Simulation summary

HSEsol+SOC gives the lanthanum copper aluminum germanide La2Cu3Al4Ge [P-4m2, No. 115] (constrained to the La2Au3Al4Ge lattice) a computed band gap of 0.00 eV.

PBE0 predicts that C16H6N4O4 [P2_1, No. 4] has a computed band gap of 2.70 eV.

r2SCAN+SOC predicts that Cl4Cs2O2U [C2/m, No. 12] (+4.5% equibiaxial strain in (010), other strain components zero) has a computed band gap of 2.35 eV.

HSE06+SOC predicts that the calcium lanthanum selenide CaLa3Se4 [Cmmm, No. 65] has a computed band gap of 0.00 eV.